Cd2GeTe4 [I-4] was studied in r2SCAN with independent particles and HSE06's gap, where absorption reaches 1 per μm, where its E(α = 1 μm⁻¹) equals 1.45 eV.
Within r2SCAN+rVV10 with independent particles and HSE06's gap, where absorption reaches 1 per μm, 3R beta-CuSCN [R3m] (remark: by direct transitions alone, 0.52 eV above the indirect gap) is found to have an E(α = 1 μm⁻¹) of 3.83 eV.
Within r2SCAN with independent particles and G0W0's gap, where absorption reaches 1 per μm, Sr6HfO8 [Fm-3m] (gap: G0W0, wavelength: 193, thickness: 500) is found to have an E(α = 1 μm⁻¹) of 5.80 eV.
Within r2SCAN+rVV10 with independent particles and HSE06's gap, where absorption reaches 1 per μm, stannite Cu2ZnSiTe4 [I-42m] (remark: by direct transitions alone, 0.19 eV above the indirect gap) is found to have an E(α = 1 μm⁻¹) of 1.22 eV.
Within r2SCAN+rVV10 with independent particles and HSE06's gap, where absorption reaches 1 per μm, Sn2TeS [P21/m] (gap: HSE06, wavelength: 589, thickness: 500) (remark: by direct transitions alone, 0.20 eV above the indirect gap) is found to have an E(α = 1 μm⁻¹) of 1.00 eV.
Pb2(BO3)Br [P321] (gap: own, wavelength: 589, thickness: 500) was studied in r2SCAN with independent particles and r2SCAN's gap, where absorption reaches 1 per μm (remark: by direct transitions alone, 0.11 eV above the indirect gap), where its E(α = 1 μm⁻¹) equals 3.81 eV.
SrSn3Te4 [R-3m] was studied in r2SCAN+rVV10 with independent particles and HSE06's gap, where absorption reaches 1 per μm, where its E(α = 1 μm⁻¹) equals 1.02 eV.